Simulation summary

Task: estimate the DFT (PBE) result for a (010)-oriented surface of Nb1 Sn2 (Fddd, #70) (t_film = 9.9 Å).
Answer: surface energy γ 1.09 J m⁻²

Q: What does DFT (PBE) give for the (11-20) surface of Mg2Hg2S3Se (R3m) (4.2 Å film)?
A: The surface energy γ is 0.21 J m⁻².

Q: What does DFT (PBEsol) give for the (100) surface of ThCoSi3 (I4mm) (10.3 Å film)?
A: The surface energy γ is 1.58 J m⁻².

Task: estimate the DFT (PBE) result for a (10-10)-oriented surface of Cr1 Mn1 Se2 (P-3m1, #164) (t_film = 13.2 Å) (remark: not the ground state).
Answer: surface energy γ 0.52 J m⁻²

Task: estimate the DFT (PBE) result for the (001) surface of Ni3Bi4 (C2/m) (11.1 Å film).
Answer: surface energy γ 0.39 J m⁻²

Task: estimate the DFT (PBEsol) result for the (110) surface of Co2NiGe (Fm-3m) (5.9 Å film).
Answer: surface energy γ 1.99 J m⁻²

Q: What does DFT (PBE) give for a (001)-oriented surface of Ge1 Ru1 Ti1 (P4/nmm, #129) (t_film = 12.1 Å) (remark: doubtful: it includes the strain energy of another functional's geometry)?
A: The surface energy γ is 0.90 J m⁻².

Task: estimate the PBEsol+D3 result for a (100)-oriented surface of Al1 B2 N3 (I-4m2, #119) (t_film = 5.4 Å) (remark: doubtful: it includes the strain energy of another functional's geometry).
Answer: surface energy γ 1.78 J m⁻²

Task: estimate the PET-MAD-S 1.6 (machine-learned potential) result for the (110) surface of HfTi2N3 (I4/mmm) (4.3 Å film).
Answer: surface energy γ 1.54 J m⁻²

Q: What does DFT (PBEsol) give for a (010)-oriented surface of Pt2 S2 Se1 Te1 (Cm, #8) (t_film = 7.5 Å) (remark: doubtful: it includes the strain energy of another functional's geometry)?
A: The surface energy γ is 1.12 J m⁻².

Task: estimate the PBE+U result for the (010) surface of LiCoF4 (P21/c) (4.8 Å film) (remark: not the ground state; doubtful: it includes the strain energy of another functional's geometry).
Answer: surface energy γ 0.48 J m⁻²

Q: What does PET-OMat-S+D3(BJ) (machine-learned potential) give for a (10-10)-oriented surface of La1 Na1 Te2 (R-3m, #166) (t_film = 4.0 Å)?
A: The surface energy γ is 0.68 J m⁻².